Simulation summary

crystal; case; theory; shortest Ta-Rh distance from the solute [Å]; shortest Ta-Al distance from the solute [Å]; Voronoi volume of the Ta solute [Å³]
Ta substituting for Al at the Σ5 (310)[001] symmetric tilt grain boundary in CsCl-type RhAl; most stable site, one solute atom per 0.84 nm²; r²SCAN; 2.66; 3.01; 15.9